Computed values

crystal & system & functional & remark & binding energy of the W 4f7/2 photoemission line (zero at the Fermi level, calibrated using one measured line) [eV] & W 4f7/2 CLS relative to the substrate component [eV] & initial-state term of ΔE$_{B}$(W 4f7/2) relative to the substrate line [eV] & screening component of the substrate-referenced tungsten 4f7/2 binding-energy shift [eV] \\
\hline
bare W(110) surface & surface W atom (bonded to 10 W, and to Br of the adsorbate; level with the adsorbate-free surface's top heavy atom; one of 6 alike) beside intact adsorbed HfBr4, adsorbate coverage of 0.88 per nm² & r2SCAN ΔSCF on r2SCAN+rVV10 geometries & its lab check passed, but had no case like this; at best metastable, as a reacted form is lower & 31.25 & -0.14 & 0.04 & -0.18 \\